Calculated properties

1. o-HfO2 [Pca2_1], point defect W_{Hf}, charge -2, spin 1, about C1 symmetry, nucleus: Hf with 8 O at 2.03 to 2.76 Å, 3.7 Å from the atom with the most spin: PBEsol on HSE06 geometries (remark: hardly checked against measurements for such a metal; this charge is never the stable one; the electron may be partly the host's own; the isotropic part lacks core polarization) isotropic component of the ¹⁷⁷Hf hyperfine tensor 9.04 MHz, dipolar ¹⁷⁷Hf hyperfine coupling constant T (A∥ = a_iso + 2T) 0.29 MHz